Calculated properties

crystal & space group & theory & remark & net magnetic moment [μB/atom] \\
\hline
titanite (CaTiSiO$_{5}$) & C2/c & r2SCAN+rVV10 & - & 0.0 \\
Fe6Ga2GeAsTe6 & P3m1 & r2SCAN & the magnetic order is undecided & 0.9 \\
LaGaN$_{2}$ & P3$_{1}$21 & r2SCAN & - & 0.0 \\
In3BrCl3 & Pm-3m & r2SCAN+rVV10 & - & 0.0 \\
C15 ZrV$_{2}$ & - & r2SCAN & the magnetic order is undecided & 0.0 \\
Mg2GaAl3C4 & P-3m1 & HSE06 & - & 0.0 \\
LiPtCrO$_{4}$ & P4$_{1}$22 & r2SCAN+U & - & 0.0 \\
MgZnMnTi$_{3}$O$_{8}$ & R3m & r2SCAN & - & 0.2 \\
W$_{5}$B$_{4}$C$_{3}$ & P$\bar{6}$m2 & r2SCAN & - & 0.0 \\
Zn$_{12}$GaAl$_{3}$Sb$_{8}$Te$_{10}$ & P1 & r2SCAN & - & 0.0 \\
BaPbTi2O6 & Amm2 & r2SCAN & - & 0.0 \\
Ta2CP & P63/mmc & r2SCAN & - & 0.0 \\
LiPa$_{2}$Ru$_{4}$Sn & P4/mmm & r2SCAN & - & 0.0 \\
Mn$_{3}$TaO$_{8}$ & Cmmm & HSE06 & - & 0.0 \\
HgAu$_{2}$O$_{4}$ & I4$_{1}$/a & r2SCAN+rVV10 & - & 0.0 \\
GaPON$_{2}$ & Cc & r2SCAN & - & 0.0 \\
Hf$_{2}$TiO$_{6}$ & P4$_{2}$/mnm & r2SCAN & - & 0.0 \\
Co$_{5}$Be$_{3}$GeSi & R3m & r2SCAN & - & 0.0 \\
Sr$_{2}$Te$_{5}$Cl$_{2}$ & P$\bar{4}$m2 & rev-vdW-DF2 & - & 0.0 \\
V$_{3}$BC$_{2}$ & Cmcm & r2SCAN & - & 0.0 \\
WTeSe & P6$_{3}$mc & HSE06+D3 & - & 0.0 \\
Zn5Ga & P-6m2 & r2SCAN & - & 0.0 \\
MoReSi$_{2}$ & P4mm & r2SCAN & - & 0.0 \\
Cs$_{4}$RbTl$_{3}$Ni$_{8}$Cr$_{12}$O$_{48}$ & R3 & r2SCAN+U & the magnetic order is undecided & 0.0 \\